First-principles data

| formula | symmetry | system | functional | remark | result |
|---|---|---|---|---|---|
| SrTiN2 | P4/nmm | (100) surface, 13.5 Å film | HSE06 | - | mean distance to the nearest neighbour 2.048 Å; distance between the film's outermost nuclei 11.68 Å; shortest distance between two atoms 1.764 Å |
| (1 0 0)-oriented Pt₂PuSi₂ surface | P4/nmm | film thickness 4.2 Å | LDA | not the ground state | density of states within about 0.2 eV of the Fermi level 2.552 states/eV per atom; spin polarisation near the Fermi level 71.60 % |
| TaCo4Ga3 | I4/mmm | - | PBEsol | without LO-TO splitting | top optical phonon 261 cm⁻¹ |
| (0 0 1)-oriented AuLaS₂ surface | Pmma | film thickness 11.5 Å | r2SCAN | - | ionization potential 4.58 eV |
| Li5PS | P4/mmm | - | vdW-DF3-opt1 | - | theoretical widest gap near the Fermi level 1.444 eV; theoretical gap between filled and empty levels 1.444 eV |
| (0 1 0)-oriented Sr2PbO4-type manganese orthogermanate surface | - | film thickness 13.9 Å | r2SCAN | not the ground state | surface energy 1.17 J/m² |
| (1 0 1)-oriented ZnAg₂Ca₃ surface | P4/mmm | film thickness 13.8 Å | TASK | - | work function 2.66 eV |
| In₂Ni₂Sr | C2/m | - | WC | doubtful: it includes the strain energy of another functional's geometry | energy of formation -0.23 eV per atom |
| (1 0 1)-oriented tricalcium aluminate surface | I4/mmm | film thickness 10.8 Å | r²SCAN+D4 | - | ionization potential 5.04 eV |
| D022 NbAl3 | I4/mmm | - | r2SCAN | - | volume 15.7 Å³ per atom |
| (0 1 0)-oriented HgCd₂SeTe₂ surface | Cm | film thickness 4.5 Å | N12-SX | - | theoretical smallest direct gap 2.420 eV |
| (1 0 0)-oriented CaBe2Ge2-type Ni₂CeAs₂ surface | - | film thickness 4.2 Å | r2SCAN | - | theoretical band gap 0.00 eV |
| (112̄0)-oriented Ba₄SSe₃ surface | R3̄m | film thickness 9.2 Å | r2SCAN | - | electron affinity 1.71 eV |
| (0 1 0)-oriented Zn₂Cs₂STe₂ surface | C2/m | film thickness 11.0 Å | LDA | doubtful: it includes the strain energy of another functional's geometry | surface energy 0.33 J/m² |
| GeSi₇ | Cm | substitutional Mg impurity at the Si site (Mg_Si) (site 3 of 7), 7.14% Mg doping | r2SCAN | - | lattice constant a 13.12 Å; lattice constant b 3.886 Å; lattice constant c 6.729 Å; mean distance from the doped site to its 4 nearest neighbours 2.578 Å; change in volume per atom 3.693 % |
| (1 1 0)-oriented Zn₅Sc₄Sr surface | P4/mmm | film thickness 9.6 Å | HSE06 | - | work function 3.53 eV |
| In₂Ni₄TiZr₃Sb₂ | C2 | - | PBEsol | - | theoretical band gap 0.43 eV |
| ScHf2Zr4Ti | P4/mmm | neutral Ti interstitial, 32-atom cell | r2SCAN | - | largest shift of a host atom 0.481 Å |
| Y2Sc2GeBiTe2 | P2/m | - | LDA | doubtful: it includes the strain energy of another functional's geometry | energy of mixing from Sc4GeBiTe2 and Y4GeBiTe2 in the P2/m structure 43.46 meV/atom |
| VSi2O6 | C2/c | (001) surface, 10.0 Å film | r2SCAN | - | surface energy 1.65 J/m² |
| CdZnO2 | Cm | - | GW (G₀W₀@r²SCAN) | - | theoretical widest gap near the Fermi level 0.800 eV; theoretical gap between filled and empty levels 0.800 eV |
| AlNi₇ | Fm3̄m | substitutional Zn impurity at the Al site (Zn_Al), 1-in-4 replacement | PBEsol+DMFT | - | largest lasting moment of a d shell in the paramagnet 0.234 μB; largest instantaneous moment of a d shell 1.051 μB |
| (112̄0)-oriented TiCdInCl₆ surface | P312 | film thickness 13.2 Å | r2SCAN | - | net moment 0.11 μB per atom |
| Ga₅P₄Sb | I4̄ | - | PET-OMAD-S+D3(BJ) (machine-learned potential) | - | energy of formation -0.30 eV per atom |